Simulation summary

r2SCAN+rVV10 run on Si3C2S2 in P-4m2 finished: volume = 14 A^3/atom
DFT (r2SCAN) run on Li2Rh in P63/mmc finished: volume = 15 A^3/atom
DFT (r2SCAN) run on Zr4AlN2 in Cmcm finished: volume = 16 A^3/atom
DFT (r2SCAN) run on Pb4Hf3TiO12 in Pc finished: volume = 14 A^3/atom
DFT (r2SCAN) run on CaLa2Bi2HfO4 in Amm2 finished: volume = 21 A^3/atom
DFT (r2SCAN) run on Ti4Ag3 in I4/mmm finished: volume = 17 A^3/atom
hybrid DFT (HSE06) run on Rb3MoN3 in C2/m finished: volume = 23 A^3/atom
r2SCANh run on ScSbS3 in R3c finished: volume = 25 A^3/atom